We ran LAK with a full core hole on r2SCAN geometries on an O atom (neighbours Zn at 2.06 Å (which has 4 O), In at 2.17 Å (5 O), In at 2.18 Å (6 O), In at 2.18 Å (5 O); 3.25 Å from the defect) at an O vacancy (charge 0; the missing O was bonded to 3 In and 1 Zn; nearest metals In at 1.6 Å, Zn at 1.8 Å, In at 2.0 Å, In at 2.9 Å and In at 3.7 Å) in a-In-Zn-O (cation ratio In:Zn = 2:1) (1 eV broadening, energy scale calibrated to ZnO's measured peak) (remark: not checked against measurements; a learned potential made the glass; includes a lasting rearrangement of the glass) and found that its peak cross-section of the O K-edge absorption (1st of 2 peaks) is 0.76 Mb and its peak cross-section of the O K-edge absorption (2nd of 2 peaks) is 0.96 Mb.
We ran r2SCAN with half a core hole on an O atom (neighbours Ga at 1.83 Å (which has 4 O), Ga at 1.84 Å (4 O), In at 2.27 Å (6 O)) in a-In–Ga–Zn–O with cation ratio In:Ga:Zn = 2:2:1 (defect-free, quenched sample 8, 1 eV broadening, energy scale calibrated to ZnO's measured peak) (remark: not checked against measurements; a learned potential made the glass) and found that its peak cross-section of the O K-edge absorption (1st of 4 peaks) is 0.69 Mb, its peak cross-section of the O K-edge absorption (2nd of 4 peaks) is 0.96 Mb, its peak cross-section of the O K-edge absorption (3rd of 4 peaks) is 1.14 Mb and its peak cross-section of the O K-edge absorption (4th of 4 peaks) is 0.53 Mb.
When an O atom (neighbours Zn at 1.88 Å (which has 3 O), Zn at 1.93 Å (5 O), Zn at 1.94 Å (4 O); 3.32 Å from the defect) at an O vacancy (charge 0; the missing O was bonded to 2 In and 2 Zn; nearest metals Zn at 1.7 Å, In at 2.0 Å, In at 2.1 Å, Zn at 2.4 Å and In at 3.2 Å) in a-In–Ga–Zn–O with cation ratio In:Ga:Zn = 1:1:2 (1 eV broadening, energy scale calibrated to ZnO's measured peak) is calculated with r2SCAN with a full core hole (remark: not checked against measurements; a learned potential made the glass), the peak cross-section of the O K-edge absorption (1st of 3 peaks) is 0.88 Mb, the peak cross-section of the O K-edge absorption (2nd of 3 peaks) is 0.76 Mb and the peak cross-section of the O K-edge absorption (3rd of 3 peaks) is 0.52 Mb.
When an O atom (neighbours Zn at 1.89 Å (which has 3 O), Zn at 2.07 Å (4 O), In at 2.17 Å (6 O), In at 2.26 Å (5 O); 2.56 Å from the defect) at an O vacancy (charge +2; the missing O was bonded to 1 In and 3 Zn; nearest metals Zn at 2.2 Å, Zn at 2.2 Å, In at 2.6 Å, Zn at 2.6 Å and Zn at 3.5 Å) in amorphous In-Zn oxide (In:Zn = 1:3) (1 eV broadening, energy scale calibrated to ZnO's measured peak) is calculated with LAK with a full core hole on r2SCAN geometries (remark: not checked against measurements; a learned potential made the glass), the peak cross-section of the O K-edge absorption (1st of 3 peaks) is 0.99 Mb, the peak cross-section of the O K-edge absorption (2nd of 3 peaks) is 0.74 Mb and the peak cross-section of the O K-edge absorption (3rd of 3 peaks) is 0.44 Mb.